Simulation summary

* GaP in P63/mmc: DFT-LDA lowest optical phonon at the zone centre (negative if imaginary) -131.6 cm⁻¹
* O4 Ta1 V1 in R-3m, using the LuTaO4 cell parameters: PET-OMat-S+D3(BJ) (machine-learned potential) lowest optical phonon at the zone centre (negative if imaginary) -62.98 cm⁻¹
* ordered Sn0.5Si0.5O2 in Cmmm, [001], [010] shear strain component = +6.75%: GGA-PBEsol lowest optical phonon at the zone centre (negative if imaginary) 133.0 cm⁻¹, mean electronic relative permittivity 4.093, long-wavelength refractive index (mean over directions) 2.023
* ordered HgS0.25Se0.5Te0.25 in P3m1: MACE-MPA-0 (machine-learned potential) lowest optical phonon at the zone centre (negative if imaginary) 12.67 cm⁻¹
* B2 N1 P1 in P3m1, uniaxially strained by -1% along [1-100]: DFT-LDA lowest optical phonon at the zone centre (negative if imaginary) 270.3 cm⁻¹
* rock-salt NbC in Fm-3m, under biaxial strain of -2.4% in the (001) plane, other dimensions fixed: DFT-LDA lowest optical phonon at the zone centre (negative if imaginary) 541.9 cm⁻¹
* Cd4S3Se in P3m1, -1% biaxial strain in the (0001) plane: GGA-PBE lowest optical phonon at the zone centre (negative if imaginary) 31.48 cm⁻¹
* In2 S3 in R-3c: MACE-MPA-0 (machine-learned potential) lowest optical phonon at the zone centre (negative if imaginary) 57.47 cm⁻¹
* C3 Ge2 Sn5 in Imm2: PET-OMat-S (machine-learned potential) lowest optical phonon at the zone centre (negative if imaginary) 33.08 cm⁻¹
* Pt2 Si2 Th1 in P4/nmm, under biaxial strain of -3% in the (001) plane, other dimensions fixed: r²SCAN lowest optical phonon at the zone centre (negative if imaginary) 83.71 cm⁻¹
* ordered Sc0.5In0.5N in P3m1, under biaxial strain of -3% in the (0001) plane: GGA-PBEsol lowest optical phonon at the zone centre (negative if imaginary) 105.0 cm⁻¹, mean electronic relative permittivity 6.786
* Ba2 La1 O6 Sb1 in R-3, under biaxial strain of -1% in the (0001) plane: r²SCAN lowest optical phonon at the zone centre (negative if imaginary) -29.90 cm⁻¹
* Ba2 O6 Sn1 Ti1 in Fm-3m, under an applied pressure of 4 GPa: rigid-ion Morse (force field) lowest optical phonon at the zone centre (negative if imaginary) 129.8 cm⁻¹
* Ge2 Mo1 Ni1 Pd2 in P-4m2: MACE-MPA-0 (machine-learned potential) lowest optical phonon at the zone centre (negative if imaginary) 60.45 cm⁻¹
* Au2 Bi1 Cu2 In1 in I4mm: MACE-MPA-0 (machine-learned potential) lowest optical phonon at the zone centre (negative if imaginary) 15.07 cm⁻¹
* rock-salt LiCl, uniaxially strained by -2% along [111]: PET-MAD-S 1.6 (machine-learned potential) lowest optical phonon at the zone centre (negative if imaginary) 196.2 cm⁻¹
* MgS in P63mc, -0.75% biaxial strain in the (11-20) plane: GGA-PBEsol lowest optical phonon at the zone centre (negative if imaginary) 58.69 cm⁻¹, mean electronic relative permittivity 4.147, long-wavelength refractive index (mean over directions) 2.036; vs observed: unstrained MgS (Fm-3m): refractive index 2.271 (at 589 nm, 298 K); unstrained MgS (rock-salt, Fm-3m): electronic permittivity 5.11
* F1 N1 Zr1 in F-43m: rSCAN lowest optical phonon at the zone centre (negative if imaginary) 258.9 cm⁻¹
* As1 Ga6 P4 Sb1 in Cm, using the In6P4SbAs cell parameters: r²SCAN lowest optical phonon at the zone centre (negative if imaginary) 74.50 cm⁻¹
* ordered Si0.5Ge0.5 in P-6m2, under biaxial strain of +0.8% in the (10-10) plane: GFN1-xTB (tight binding) lowest optical phonon at the zone centre (negative if imaginary) 48.30 cm⁻¹
* rhombohedral graphite (C) in R-3m, +2% biaxial strain in the (0001) plane, other dimensions held: DFT-LDA lowest optical phonon at the zone centre (negative if imaginary) 880.5 cm⁻¹
* Hg3ZnTe4 in P-4m2, +2.4% biaxial strain in the (001) plane, other dimensions held: DFT-LDA lowest optical phonon at the zone centre (negative if imaginary) 24.04 cm⁻¹
* B2 Cr1 Ga2 in Imm2: PET-OMat-S (machine-learned potential) lowest optical phonon at the zone centre (negative if imaginary) 103.0 cm⁻¹
* Ge2 Ru2 Th1 in I4/mmm: SevenNet-0 (machine-learned potential) lowest optical phonon at the zone centre (negative if imaginary) 31.96 cm⁻¹